First-principles data

When AuIn3 (space group Pm-3n) is calculated with PBE, the ΔH$_{f}$ is 0.00 eV/atom.

We ran PBEsol on Fe$_{2}$Ni (space group Cmme) and found that its unit cell dimension a is 2.860 Å, its unit-cell parameter b is 3.888 Å, its lattice parameter c is 11.70 Å, its mass per unit volume is 8.700 g/cm^3 and its average distance from each atom to its closest neighbor is 2.400 Å.

When LiBeP (space group P4/nmm) ((001) in-plane biaxial strain of +1.5%) is calculated with PBE, the energy difference ΔE with respect to the unstrained lattice is 2.906 meV atom⁻¹ and the mean in-plane stress σ$_{∥}$ (positive = tensile) is 2.405 GPa.

We ran PBE on MgZn$_{3}$S$_{4}$ (space group P$\bar{4}$3m) ((111) in-plane biaxial strain of -1.5%) and found that its energy difference ΔE with respect to the unstrained lattice is 4.389 meV atom⁻¹ and its mean in-plane stress σ$_{∥}$ (positive = tensile) is -2.033 GPa.

We ran EAM (force field) on CuAl$_{5}$ (space group P$\bar{3}$m1) and found that its atomic volume is 16.1 Å³ per atom.

We ran PBE on orthorhombic iron(II) disulfide and found that its lowest zone-centre optic mode frequency (negative when imaginary) is 201.4 cm^-1.

We ran PBE on a sheet of CaCdCl$_{4}$ (uniaxial strain ε$_{yy}$ = +3%, y in-plane and ⊥ shortest lattice vector) and found that its lowest zone-centre optic mode frequency (negative when imaginary) is 54.96 cm^-1.

When Bi$_{2}$CrO$_{5}$ (space group Cmc2$_{1}$) is calculated with r2SCAN, the net magnetic moment μ is 0.25 Bohr magnetons per atom.

When Ba2AlTaO6 (space group Fm-3m) is calculated with vdW-DF-C09 (remark: without LO-TO splitting), the highest-frequency Γ mode without LO–TO splitting is 781 cm^-1.

When Sr$_{3}$AlN$_{3}$ (space group P6$_{3}$/m) is calculated with PBEsol, the mass per unit volume is 4.183 g/cm^3, the average distance from each atom to its closest neighbor is 2.142 Å, the unit cell dimension a is 7.552 Å, the lattice parameter c is 5.333 Å and the average of the 3 shortest interatomic distances from the Al site is 1.853 Å.

We ran r2SCAN on Pb$_{4}$SSe$_{2}$Te (space group Pmm2) (remark: doubtful) and found that its directional harmonic mean hole mass ⟨1/m$_{h}$*⟩⁻¹ is 0.120 mₑ.

We ran LDA on CdCuAl$_{4}$O$_{8}$ (space group F$\bar{4}$3m) ((001) in-plane biaxial strain of +2%) and found that its net magnetic moment μ is 0.07 Bohr magnetons per atom.